{"formula": "MgNbCuNi", "sg": "F-43m", "xc": "r²SCAN", "density [g/cm3]": 6.966, "average nearest-neighbor distance ⟨d_NN⟩ [angstrom]": 2.647, "cell length a [angstrom]": 6.112, "average distance from the Cu site to its 8 nearest neighbors [angstrom]": 2.647}
{"formula": "orthorhombic Sn₂CSi₅", "sg": "Cmm2, orthorhombic", "xc": "r²SCAN", "density [g/cm3]": 3.967, "average nearest-neighbor distance ⟨d_NN⟩ [angstrom]": 2.214, "cell length a [angstrom]": 7.621, "b-axis length [angstrom]": 7.765, "unit cell dimension c [angstrom]": 5.516, "average distance from the C site to its 4 nearest neighbors [angstrom]": 2.150}